Computed values

CoN$_2$Si (P6$_3$/mmc, #194) (fixed CoCN$_2$ cell) was studied in HSE06, where its DOS near E$_F$ (about ±0.2 eV) equals 0.413 states/eV per atom.

AuBaInZn (R3m, #160) was studied in MS-B86bl, where its DOS near E$_F$ (about ±0.2 eV) equals 0.745 states/eV per atom and its mean Fermi speed equals 3.859 10⁵ m/s.

Within HSE12s+SOC, IrPtZnZr (I$\bar{4}$m2, #119) is found to have a DOS near E$_F$ (about ±0.2 eV) of 0.256 states/eV per atom and a mean Fermi speed of 8.475 10⁵ m/s.

AsSbSnZn (R3m, #160) was studied in PBEsol+D3(BJ), where its DOS near E$_F$ (about ±0.2 eV) equals 0.050 states/eV per atom.